DFT results

When a neutral H vacancy (next to 1 S) in Cs2H2SSe (P1) (36-atom cell) is calculated with hybrid DFT (HSE06), the mean outward NN displacement Δr around the defect is -0.040 angstrom and the greatest distance moved by any host atom is 3.033 angstrom.
When the neutral V(Sn) defect (site 1 of 6) in Sn6GeSi3 (R3m) (30-atom supercell) is calculated with DFT (r2SCAN) (remark: doubtful: a label or description may not fit the structure that was computed), the mean outward NN displacement Δr around the defect is -0.811 angstrom.
We ran DFT (r2SCAN) on the neutral V(Ga) defect (next to 4 P) in Ga3Al3P4As2 (Pm) (24-atom supercell) and found that its mean outward NN displacement Δr around the defect is 0.016 angstrom and its greatest distance moved by any host atom is 0.107 angstrom.
When a neutral Cu-on-Ga antisite (site 3 of 3) in ZrCu6Ga6 (C2/m) (26-atom cell) is calculated with DFT (r2SCAN) (remark: doubtful: the result may have an error that comes from the set-up or the analysis), the mean outward NN displacement Δr around the defect is -0.003 angstrom.